HSE06 + one-dimensional multiphonon theory gives arsenic at the silicon position neighboring boron at the carbon position in 4H-silicon carbide (on the quasi-cubic site of C and the quasi-cubic site of Si, net spin 1 μB at charge +1 and 0 μB at charge 0) (remark: the carrier changes its orbital on the way; near or past the s-wave limit, so it only shows fast capture; such values missed their lab check badly, and real capture can be far faster) a direct multiphonon hole capture cross-section at room temperature, charge state 0 of 2e-14 cm², a direct multiphonon hole capture cross-section at 150 K, charge state 0 of 2.9e-14 cm², a direct multiphonon hole capture cross-section at 450 K, charge state 0 of 1.7e-14 cm², a hole capture coefficient C_p at room temperature by direct multiphonon capture, initial charge state 0 of 1.9e-07 cm³/s and an E_a of the hole-capture cross-section σ_p(T) around 300 K (initial charge state q = 0) of -0.01 eV. HSE06 on r2SCAN+rVV10 geometries gives a CuInP2S6-type monolayer of CuGaP2S6 (in a form with no polar shift, on the polar form's lattice) (remark: not checked against measurements) a total-energy difference E_tot − E_tot(polar) of 210.92 meV per 10-atom cell. TASK gives Ga_Si near the SiO2/Al0.25Ga0.75N heterointerface on the polar faces (2.0 Å into the amorphous SiO2 from interface 2, the N face, (000-1), of Al0.25Ga0.75N against SiO2, at a site bonded to 1 N + 3 O) (remark: one site in one model; shallow levels aren't counted) a lowest-energy charge state with the Fermi level at the Al0.25Ga0.75N valence band edge of 0.00 e and a favored charge state under n-type-limit conditions, E_F = E_C of Al0.25Ga0.75N of -1 e. LAK on r2SCAN geometries predicts that an O atom (bonded to 1 In and 3 Zn; to 2 In and 2 Zn without the defect; 2.88 Å from the defect) at an O vacancy holding one H (charge -1; as H on metal; the missing O was bonded to 4 Zn; nearest metals Zn at 1.8 Å, Zn at 1.9 Å, Zn at 2.1 Å, Zn at 2.1 Å and Ga at 3.5 Å) in amorphous phase of In-Ga-Zn-O with 5:1:6 cation stoichiometry (remark: such values missed their lab check; a learned potential made the glass; it may ionize in a larger cell; metals trap two of the electrons, and in HSE06 such forms are almost never as stable as charge +1) has a C_Q(¹⁷O) of 3.12 MHz. RPBE on r2SCAN geometries predicts that gold diffusion via vacancies in cubic zirconium carbide (space group Fm-3m) (on Zr's site, paired with a vacancy of Zr, rich limits set by the pure elements or spontaneous vacancies, ignoring other compounds) (remark: the same calculation in r2SCAN missed its lab check; an upper bound; a lower path may be missing; diffusion in real samples may be far faster) has an activation energy of diffusion with equilibrium vacancies, Zr-rich of 8.27 eV and an activation energy of diffusion with equilibrium vacancies, C-rich of 7.40 eV. HSE06-D3(BJ)//r2SCAN+rVV10 predicts that the etch step *YF3 + HF(g) → *YF3-F + H (on 1 O), where F is shared with Y (HF splitting its H-F bond) on fluorinated bixbyite Y2O3(111) at 9.3 F/nm² (1.94 nm² cell) (remark: not checked against measurements; the surface has many forms, and lower ones may exist) has a forward barrier from the adsorbed state of 1.02 eV, an energy of the transition state with respect to the infinitely separated reactants of 0.22 eV and a reverse barrier of 0.14 eV. a mean-field microkinetic model on r2SCAN+rVV10//rev-vdW-DF2 (worse than guessing on published processes) gives thermal ALD of CuAl2 on Al/Cu-terminated θ-CuAl2(101) from [Cu(iPr-amd)]2, then Al(CH3)2Cl, then H2 (doses: 10 Pa for 2 s then 100 Pa for 10 s then 100 Pa for 10 s, with 5 s purges, iPr-amd: N,N'-diisopropylacetamidinate) (remark: this model missed its lab check; growth from the precursor alone may be false; the precursor already loosens a ligand as it lands; the model has no sink for the precursor's carbon, so any that stays limits growth; saturation is unsure, as dense layers rebuild the surface; unlimited, CVD-like growth from an endless supply of gas, off the film's composition, with solid C favoured; the amount may depend on the film's assumed reach; the co-reactant alone keeps depositing its own metal) a net Al GPC at 300 °C of 62 atoms/nm² and a net Cu GPC at 300 °C of 140 atoms/nm². LAK on r2SCAN geometries gives an O atom (bonded to 2 In, 1 Ga and 1 Zn; 3.87 Å from the defect) at an O vacancy holding one H (charge -1; as H on metal; the missing O was bonded to 1 In, 1 Ga and 1 Zn; nearest metals Zn at 1.7 Å, Ga at 1.7 Å, In at 2.3 Å, In at 2.8 Å and Zn at 3.2 Å) in amorphous phase of In-Ga-Zn-O with 2:1:3 cation stoichiometry (remark: such values missed their lab check; a learned potential made the glass; it may ionize in a larger cell; metals trap two of the electrons, and in HSE06 such forms are almost never as stable as charge +1; the sign means little, as η is near 1) a C_Q(¹⁷O) of -3.73 MHz. r2SCAN+rVV10 predicts that monoclinic (P21/c) HfO2 with Y on 6.25% of the cation sites and H on 3.12% of the anion sites (stress-free, one quasi-random Hf30Y2O62H2 cell) (remark: not checked against measurements) has a shortest cell edge in the pseudocubic setting of 5.115 Å, an intermediate pseudo-cubic cell parameter of 5.182 Å and a longest cell edge in the pseudocubic setting of 5.288 Å. LAK on r2SCAN geometries predicts that wurtzite CdSe (P63mc) with Br on 2.78% of the Se sites (4.9×10²⁰ cm⁻³) (periodic array of neutral dopants, at the undoped r2SCAN+rVV10 lattice, no spin-orbit coupling) (remark: the same calculation in HSE06 missed its lab check) has a conductivity effective mass along c (pristine host, rigid-band model, same electron density) of 0.317 mₑ and a Drude effective mass transverse to the c axis of the dopant-free host with the same number of electrons in rigid bands of 0.349 mₑ. r²SCAN predicts that an O atom (bonded to 4 In; to 3 In and 1 Ga without the defect; 2.98 Å from the defect) at an O vacancy with one H 6.0 Å away (charge -1; as H on metal; the missing O was bonded to 1 In and 2 Ga; the metals nearest to the vacant site are In at 2.0 Å, Zn at 2.3 Å, Ga at 2.5 Å, Ga at 3.0 Å and In at 3.1 Å) in amorphous In-Ga-Zn oxide (In:Ga:Zn = 2:3:1) (remark: not checked against measurements; a learned potential made the glass; it may ionize in a larger cell; metals trap two of the electrons, and in HSE06 such forms are almost never as stable as charge +1; without the cell's charged background, about 0.2 eV higher per unit of positive charge; with the core hole its sign may differ) has an initial-state O 1s core-level binding energy shift relative to the O average in the defect-free film of -0.54 eV and an initial-state O 1s core-level binding energy shift relative to the same atom in the defect-free structure of -0.28 eV. r2SCAN+rVV10 predicts that the band of the antisymmetric Hf-O stretch of OH bonded to two Hf (mixed with the bend of OH bonded to two Hf; symmetric Hf-O stretch of OH bonded to two Hf; 2 modes per cell) at the reacting site after the step O-H* + O-HfCl3* → (O)2HfCl2* + HCl (earlier: HfCl4 binds at O-H and loses Cl as HCl) on amorphous HfO2 with 6.7 OH/nm² (1.2 nm² cell) (remark: one small patch, and a learned potential made the glass; the product may have lower forms) has a mean bond distance of the stretching bonds of 2.118 Å and a Cartesian interatomic force constant along the bond of 6.7 eV/Å².